Simulation summary

crystal, space group, case, measured, functional, remark, result
ordered CdS0.2Te0.8(11-20) surface, "R3m, no. 160", thickness t = 9.2 Å, -, PBE+D3, doubtful: it includes the strain energy of another functional's geometry, E_surf 0.32 J m-2
BN, "Fmm2, no. 42", "sheet, layer count 1", -, rev-vdW-DF2, without LO-TO splitting, highest Γ-point phonon frequency 1349 cm⁻¹
KTlBr2(11-20) surface, "P-3m1, no. 164", thickness t = 4.5 Å, -, PBE, -, electron affinity 2.03 eV
Se, "P3_121, no. 152", "S_Se defect, 1 in every 27 substituted", undoped Se (P3121): band gap = 1.74 eV, PBE+D3(BJ), -, calculated largest spacing between adjacent energy levels near the Fermi level 0.438 eV; calculated E_gap (HOMO-LUMO) 0.438 eV